Simulation summary

| Formula | Symmetry | System | Functional | Remark | Result |
|---|---|---|---|---|---|
| ordered CdSe$_{0.75}$S$_{0.25}$ | P$\bar{4}$3m | temperature: 300 | DFT (PBEsol) | - | phonon thermal conductivity κ$_{ph}$ in the best heat-conducting direction at 300 K (Boltzmann transport, PBEsol functional) 6.90 W/m·K; average lattice thermal conductivity of the isotopically pure crystal at 300 K (BTE, PBEsol) 7.01 W/m·K; four-phonon scattering fraction for heat-carrying phonons at 300 K (BTE, PBEsol) 46.1 %; Λ$_{50}$ (PBEsol phonon BTE, 300 K) 220.0 nm; a-axis lattice thermal conductivity at 300 K (BTE, PBEsol) 6.90 W/m·K; κ$_{ph}$,b (300 K, PBEsol BTE) 6.90 W/m·K |
| V5SiC2 | I4/mcm | - | DFT (r2SCAN) | - | electron–phonon coupling constant times mean square phonon energy (r2SCAN, including any spin–orbit correction) 569 meV²; α²F-weighted log-average phonon energy from r2SCAN, including any correction for SOC 37.9 meV |
| BaBO3 | Pnma | - | DFT (r2SCAN) | the magnetic order is undecided | total magnetic moment per atom 0.00 μB per atom |
| CaSnO$_{2}$H$_{2}$S$_{2}$ | P$\bar{3}$m1 | - | r2SCAN+rVV10 | - | crystallographic density D$_{x}$ 3.38 g cm⁻³; formation energy ΔE$_{cp}$ relative to the most competing phases 43 meV/atom; E$_{coh}$ 4.23 eV atom⁻¹ |
| PdMnO$_{4}$ | P2$_{1}$2$_{1}$2 | - | r2SCAN+U | - | total magnetic moment per atom 0.00 μB per atom |
| Ga$_{2}$Co | P4/mmm | u: 4.0, double counting: fixed, kelvin: 600, wavelength: 555 | r2SCAN+DMFT at 600 K with U = 4 eV and a fixed double counting | - | PM-phase bandgap E$_{g}$ in the DMFT calculation of optical spectra 0.0 eV; R(555 nm) from DMFT 37 %; α(555 nm) from DMFT 37.1 per μm; ratio of DMFT to DFT optical spectral weight up to 0.5 eV 93 %; DMFT solar absorptance of a flat metal surface 49 %; DMFT-calculated visible light transmission (VLT) through a 10 nm metal layer 41 % |
| InSnTaO6 | P42nm | temperature: 300 | hybrid DFT (HSE06) | - | component of the lattice thermal conductivity tensor along c at 300 K (DFT-HSE06, BTE) 16.88 W/m·K |
| Be$_{4}$MgTe$_{5}$ | P2$_{1}$ | - | HSEsol | - | calculated lowest direct bandgap 3.19 eV; crystallographic density D$_{x}$ 4.87 g cm⁻³ |
| TaCaSrN$_{3}$ | Cc | - | r2SCANh | - | V/N 17.5 A^3/atom |
| CuCsTe | P6$_{3}$/mmc | - | r2SCAN+rVV10 | - | total magnetic moment per atom 0.00 μB per atom |
| Sr5CaPb2O8 | I-42m | (301) surface | DFT (r2SCAN) | - | surface energy per unit area 0.64 J/m^2 |
| PbSnGeTe3 | Cm | - | hybrid DFT (HSE06) | - | calculated band-gap energy 0.76 eV |